Q: What does r2SCAN meta-GGA give for orthorhombic MgNi<sub>2</sub>H<sub>3</sub> (space group Cmce)?
A: The reflectivity at 450 nm is 35 %, the reflectivity at 550 nm is 27 %, the reflectivity at 633 nm is 25 % and the reflectivity at 650 nm is 26 %.

Task: estimate the r2SCAN+rVV10 result for tetragonal La<sub>2</sub>YSnN (space group P4/mmm).
Answer: imaginary part of the dielectric constant due to interband transitions at 0.5 eV 3.6, imaginary part of the dielectric constant due to interband transitions at 0.75 eV 20, imaginary part of the dielectric constant due to interband transitions at 1 eV 29, imaginary part of the dielectric constant due to interband transitions at 1.25 eV 21, imaginary part of the dielectric constant due to interband transitions at 1.5 eV 12 and imaginary part of the dielectric constant due to interband transitions at 2 eV 9.9

Q: What does r2SCAN+rVV10 give for La2MgAlSe5 (space group Cmc21)?
A: The resistivity × MFP, worst axis is 744 ×10⁻¹⁶ Ω m².

Task: estimate the r2SCAN+rVV10 result for monoclinic Pb<sub>2</sub>PaBr<sub>8</sub> (space group C2/m).
Answer: valence-band separation E<sub>v1</sub> − E<sub>v2</sub> within the VBM spin channel 1.95 eV and energy separation between the spin-up and spin-down valence-band maxima 1.96 eV

Q: What does r2SCAN meta-GGA give for orthorhombic V<sub>2</sub>RuGa (space group Immm)?
A: The V 3d PDOS at E<sub>F</sub> (states/eV/V atom) is 1.18, the Ru 4d PDOS at E<sub>F</sub> (states/eV/Ru atom) is 0.79, the Ga 4s PDOS at E<sub>F</sub> (states/eV/Ga atom) is 0.020 and the Ga 4p PDOS at E<sub>F</sub> (states/eV/Ga atom) is 0.14.

Q: What does r2SCAN meta-GGA give for rhombohedral Fe<sub>4</sub>NiGe<sub>2</sub> (space group R-3m)?
A: The G is 60.6 GPa, the Young's modulus E is 161 GPa, the Poisson's ratio is 0.32, the crystal density is 8.32 g cm⁻³, the bulk modulus is 150 GPa and the universal anisotropy index A^U is 0.63.

Task: estimate the r2SCAN+U result for rhombohedral Sr<sub>3</sub>Cr(BO<sub>3</sub>)<sub>3</sub> (space group R-3).
Answer: G 54.2 GPa, Young's modulus E 138 GPa, Poisson's ratio 0.27, crystal density 4.38 g cm⁻³, bulk modulus 99.6 GPa and universal anisotropy index A^U 0.39

Task: estimate the r2SCAN meta-GGA result for hexagonal La<sub>3</sub>TcO<sub>6</sub>(BO<sub>3</sub>) (space group P6<sub>3</sub>).
Answer: average volume per atom 13.1 Å³ per atom

Q: What does r2SCAN+U give for monoclinic Mn<sub>5</sub>Cr<sub>3</sub>O<sub>16</sub> (space group Cm)?
A: The C44 is 76.0 GPa, the C55 is 77.0 GPa, the C66 is 103 GPa, the C15 is -1.4 GPa, the C25 is 0.4 GPa and the C35 is 2.5 GPa.

Q: What does r2SCAN shifted to the HSE06 gap give for BaSrZn2F8 (space group I-4)?
A: The energy at which direct absorption first reaches 1 per micrometre is 7.70 eV, the calculated absorption onset relative to the band gap is 0.27 eV, the energy at which direct absorption first reaches 10 per micrometre is 8.55 eV, the coefficient of direct absorption for 589 nm light is 0.00 per μm and the photovoltaic efficiency limit of a 0.5 μm film from direct optical transitions is 0.0 %.

Task: estimate the r2SCAN meta-GGA result for hexagonal Hf<sub>3</sub>RhPd<sub>2</sub>Al<sub>3</sub> (space group P-62m).
Answer: Drude plasma frequency 3.20 eV, RMS Fermi velocity 3.08 ×10⁵ m/s, resistivity–mean free path product (ρλ) 18.4 ×10⁻¹⁶ Ω m², lowest Drude plasma frequency 1.69 eV, maximum plasma energy ħω_p 5.01 eV and resistivity–mean free path product along the best axis 8.69 ×10⁻¹⁶ Ω m²

Q: What does HSE06 hybrid DFT give for rhombohedral UHICl (space group R3m)?
A: The calculated minimum vertical gap between the valence and conduction bands is 2.30 eV.

Task: estimate the r2SCAN meta-GGA result for La4Fe3Al16 (space group P4/mmm).
Answer: bulk modulus K 76 GPa

Q: What does r2SCAN with spin–orbit coupling give for cubic Ca<sub>3</sub>Co<sub>4</sub>Ga<sub>4</sub> (space group I-43m)?
A: The MAE per unit volume is -0.55 MJ/m³ and the magnetic anisotropy energy (MAE) is -0.17 meV per magnetic atom.

Q: What does r2SCAN meta-GGA give for Ba2PdAu2 (space group C2/m)?
A: The Bader partial charge averaged over Ba sites is 1.29 e, the Bader partial charge averaged over Pd sites is -0.71 e and the Bader partial charge averaged over Au sites is -0.94 e.

Q: What does r2SCAN+rVV10 shifted to the HSE06 gap give for monoclinic Bi<sub>3</sub>AsS<sub>3</sub> (space group P2<sub>1</sub>/m)?
A: The zero-frequency electronic refractive index is 4.88, the optical dielectric constant is 23.8, the index of refraction at 589 nm is 4.43, the zero-frequency electronic birefringence Δn(0) is 1.505, the refractive-index anisotropy at 589 nm is 0.987 and the energy at which direct absorption first reaches 1 per micrometre is 0.84 eV.

Q: What does r2SCAN meta-GGA give for tetragonal HfCuAu (space group P4/mmm)?
A: The volume magnetization μ<sub>0M</sub> is 0.001 T and the spin polarization of the density of states at the Fermi level is -13 %.

Q: What does r2SCAN meta-GGA give for tetragonal LaCo<sub>2</sub>B<sub>2</sub> (space group I4/mmm)?
A: The La 5d PDOS per atom integrated over occupied states is 2.1, the centre of gravity of the occupied La 5d states with respect to the Fermi energy is -2.91 eV, the La 4f PDOS per atom integrated over occupied states is 0.2, the centre of gravity of the occupied La 4f states with respect to the Fermi energy is -2.02 eV, the Co 3d PDOS per atom integrated over occupied states is 7.8 and the centre of gravity of the occupied Co 3d states with respect to the Fermi energy is -2.31 eV.

Task: estimate the r2SCAN with spin–orbit coupling result for rhombohedral Ba<sub>2</sub>AcSbO<sub>6</sub> (space group R-3).
Answer: r2SCAN band gap with spin-orbit coupling 4.41 eV

Task: estimate the r2SCAN+U result for orthorhombic Y<sub>2</sub>MoO<sub>5</sub> (space group Pnma).
Answer: m<sub>h</sub>* along b 2.3 m_0, m<sub>h</sub>* along c 3.0 m_0 and m<sub>h</sub>* (∥ a) 9.5 m_0

Task: estimate the r2SCAN+U+rVV10 shifted to the HSE06 gap result for trigonal KBiVBr<sub>6</sub> (space group P-31c).
Answer: energy at which direct absorption first reaches 1 per micrometre 3.21 eV, calculated absorption onset relative to the band gap 0.11 eV, energy at which direct absorption first reaches 10 per micrometre 3.52 eV, coefficient of direct absorption for 589 nm light 0.00 per μm and photovoltaic efficiency limit of a 0.5 μm film from direct optical transitions 2.6 %

Task: estimate the r2SCAN meta-GGA result for tetragonal Ni<sub>15</sub>PtZn<sub>4</sub> (space group P4/mmm).
Answer: magnetization M 0.40 Bohr magnetons per atom

Q: What does r2SCAN meta-GGA give for tetragonal Y<sub>2</sub>Ge<sub>2</sub>Bi (space group P4/mbm)?
A: The average volume per atom is 24.3 Å³ per atom.

Task: estimate the r2SCAN+rVV10 result for monoclinic Sn<sub>6</sub>SbTe<sub>3</sub>S<sub>2</sub> (space group C2/m).
Answer: mean Sn Bader volume 24.4 Å^3, mean Sb Bader volume 32.5 Å^3, mean Te Bader volume 35.9 Å^3 and mean S Bader volume 27.1 Å^3